Computed values

With r2SCAN+rVV10, we obtain for RuCp2 adsorbed on α-cristobalite SiO2(101) with 4.9 Si-H per nm² (non-dissociative adsorption, θ = 0.61 nm⁻²) a shortest nonbonded distance from H of the adsorbed species to Si of the substrate surface of 3.04 Å.